| crystal | space group | method | mean linear thermal expansion coefficient at 300 K within the full quasi-harmonic approximation (r2SCAN) [ppm/K] | proportion of the positive part of the thermal expansion coefficient α at 300 K cancelled by phonons with Grüneisen parameter γ < 0, from the r2SCAN functional [%] |
|---|---|---|---|---|
| Ca2Al3O6 | #217 | r2SCAN | 3.9 | 29 |